- amorphous HfO₂ surface with an OH density of 6.7 nm⁻², HfCl4 adsorbed on a full inhibitor layer of acetylacetone (enol) (bound by Hacac + OH* → C5H7O2* + H2O; 3.3 per nm²), lateral cell area: 1.19 nm²: transition-state theory on HSE06-D3(BJ)//r2SCAN+rVV10 (remark: not checked against measurements; one patch of a glass that a learned potential made; the adsorbed precursor has a lower state, perhaps behind a barrier; with estimated vibrations) molecular desorption activation energy from the local Arrhenius slope at 250 °C 0.74 eV, log10 of the molecular desorption rate constant in s⁻¹ at 150 °C 9.4, log10 of the molecular desorption rate constant in s⁻¹ at 250 °C 11.1, log10 of the molecular desorption rate constant in s⁻¹ at 350 °C 12.2